Simulation summary

HSE06 predicts that V_O defect in the interface region of a-Al2O3 on a-SiO2 (a-SiO2 side, 0.5 Å from interface 1, local coordination 1 Al + 1 Si) (remark: one site in one model; a metastable level; this method missed its lab check) has a transition level above valence band of amorphous Al2O3 (+2/+1) of 2.68 eV, a transition level below conduction band of amorphous Al2O3 (+2/+1) of 2.75 eV, a transition level above valence band of amorphous SiO2 (+2/+1) of 3.21 eV, a transition level below conduction band of amorphous SiO2 (+2/+1) of 4.27 eV, a transition level above valence band of amorphous Al2O3 (+1/0) of 1.44 eV and a transition level below conduction band of amorphous Al2O3 (+1/0) of 3.99 eV.
HSE06 gives an N dangling bond (backed by three Al) near the interface of Al2O3 on Al0.25Ga0.75N(0001) (1.3 Å into the Al0.25Ga0.75N from interface 2, the N face, (000-1), of Al0.25Ga0.75N against Al2O3) (remark: one site in one model; this method failed its lab check on Si and SiC) a transition level above valence band of amorphous Al2O3 (0/-1) of 2.53 eV and a transition level below conduction band of amorphous Al2O3 (0/-1) of 2.90 eV.
HSE06 predicts that interstitial O in the near-interface region of the Al2O3/GaN(0001) system (3.1 Å into the amorphous Al2O3 from interface 1, the Ga face, (0001), of GaN against Al2O3, bonded to 2 Al + 1 O at charge 0, bonded to 3 Al at charge -2) (remark: one site in one model; a metastable level; this method missed its lab check) has a transition level above valence band of amorphous Al2O3 (-1/-2) of 1.54 eV and a transition level below conduction band of amorphous Al2O3 (-1/-2) of 3.90 eV.
HSE06 gives interstitial H near the interface of amorphous Al2O3 on amorphous In3GaZn2O8 (3.2 Å into the amorphous Al2O3 from interface 1, bonded to 1 O at charge +1, bonded to 3 Al at charge -1) (remark: one site in one model; one charge is only metastable; this method missed its lab check) a transition level above valence band of amorphous Al2O3 (+1/-1) of 3.79 eV and a transition level below conduction band of amorphous Al2O3 (+1/-1) of 1.64 eV.
HSE06 predicts that V_O defect in the interface region of a-Al2O3 on a-InGa3Zn2O8 (at a depth of 5.2 Å in amorphous Al2O3 from interface 1, 4-fold coordinated by Al) (remark: one site in one model; one charge is only metastable; a lower structure may be missing; this method missed its lab check) has a transition level above valence band of amorphous Al2O3 (+2/0) of 3.29 eV and a transition level below conduction band of amorphous Al2O3 (+2/0) of 2.15 eV.